HSE06+D3 gives HfSe3 (P21/m) a net spin moment of 0.0 μB per atom.
r²SCAN predicts that Ba4Sn3O10 (Cmce) has a net spin moment of 0.0 μB per atom.
BEEF-vdW gives Ca₃Pd₂ (R-3, no. 148) a net spin moment of 0.0 μB per atom.
r²SCAN gives BaPbBi₄Nb₄O₁₈ (Amm2, no. 38) a net spin moment of 0.0 μB per atom.
r²SCAN gives CrCo (P4/mmm, no. 123) (remark: the magnetic order is undecided) a net spin moment of 0.0 μB per atom.
r2SCANh predicts that copper magnesium tin sulfide (Cu₂MgSnS₄) (I-42m, no. 121) has a net spin moment of 0.0 μB per atom.
r2SCAN+rVV10 predicts that ScInS₃ (Cmc2₁, no. 36) has a net spin moment of 0.0 μB per atom.
r2SCAN+U predicts that Sr16IrV7O32 (P4/mmm) has a net spin moment of 0.0 μB per atom.
r²SCAN predicts that europium(II) oxide (EuO) (Fm-3m, no. 225) has a net spin moment of 3.5 μB per atom. Experiment gives EuO (Fm-3m) a saturation moment per atom of 3.4 μB (ground state).
r2SCAN+rVV10 gives Ga₃AlN₄ (Pm, no. 6) a net spin moment of 0.0 μB per atom.
r2SCAN+rVV10 predicts that BaNi2Zn9 (I41/amd) has a net spin moment of 0.0 μB per atom.
r²SCAN gives yttrium dialuminide (YAl₂) (I4₁/amd, no. 141) a net spin moment of 0.0 μB per atom.
r²SCAN gives Ca₁₁Fe₂N₁₀ (Cm, no. 8) (remark: the magnetic order is undecided) a net spin moment of 0.0 μB per atom.
HSE06 predicts that Cd₂Si₂AsP₃ (C2, no. 5) has a net spin moment of 0.0 μB per atom.
r2SCAN+rVV10 predicts that Ba₄SbAsO (I4mm, no. 107) has a net spin moment of 0.0 μB per atom.
PBEsol predicts that Ti₄Nb₃Mo₂ (P-1, no. 2) has a net spin moment of 0.0 μB per atom.
r²SCAN gives Hf3Co2In3 (Cmcm) (remark: the magnetic order is undecided) a net spin moment of 0.0 μB per atom.
r²SCAN predicts that Mg₂InTaO₆ (R3, no. 146) has a net spin moment of 0.0 μB per atom.
r²SCAN predicts that Pd₅HgSb (P4/mmm, no. 123) has a net spin moment of 0.0 μB per atom.
r2SCAN+U+rVV10 predicts that In2V2O7 (Fd-3m) has a net spin moment of 0.2 μB per atom.
r2SCANh predicts that CaZn₁₅Nb₈N₂₄ (P1, no. 1) has a net spin moment of 0.0 μB per atom.
r2SCAN+rVV10 gives Au2Ga2Te3Se (C2) a net spin moment of 0.0 μB per atom.
r²SCAN gives Na2Nd2PtO6 (C2) (remark: 4f moments left out) a net spin moment of 0.0 μB per atom.
r²SCAN gives TbIrGa₃ (Pnma, no. 62) (remark: 4f moments left out) a net spin moment of 0.0 μB per atom.